Simulation summary

Task: estimate the LAK on r2SCAN geometries result for an In atom (neighbours O at 2.05, 2.12 and 2.15 Å; nearest metal Zn at 3.04 Å; 3.51 Å from the defect) with the most spin in its sphere at an O vacancy holding one H (charge 0; as H on metal; the missing O was bonded to 1 Ga and 2 Zn; nearest metals Ga at 1.7 Å, Zn at 2.8 Å, Zn at 2.8 Å, In at 3.0 Å and In at 3.6 Å) in amorphous InGaZnO4 of low density (4.75 g/cm³) (remark: a learned potential made the glass; this form is never the stable one in HSE06).
Answer: net s spin on the atom (in its PAW sphere) 0.219 electrons, net p spin on the atom (in its PAW sphere) 0.106 electrons and net d spin on the atom (in its PAW sphere) -0.012 electrons